- Heusler FeCo2Ge (space group Fm-3m), ε_[110] = -1.2%, uniaxial: SevenNet-0 (machine-learned potential) energy relative to the unstrained cell -1.466 meV/atom, uniaxial stress, positive in tension 1.124 GPa
- K2NaInI4 (space group P2/m), +1.5% uniaxial strain along [010], other dimensions held: r2SCAN+rVV10 energy relative to the unstrained cell 0.675 meV/atom, uniaxial stress, positive in tension 0.352 GPa
- monoclinic Ga3AlNAs3 (space group Pm), (001) in-plane biaxial strain of -0.5%: MACE-MPA-0+D3(BJ) (machine-learned potential) energy relative to the unstrained cell 0.380 meV/atom, mean in-plane stress, positive in tension -0.644 GPa
- hexagonal GaBr2I (space group P6_3/mmc), -1.5% biaxial strain parallel to (11-20), zero out-of-plane strain: WC energy relative to the unstrained cell 2.838 meV/atom, mean in-plane stress, positive in tension -0.770 GPa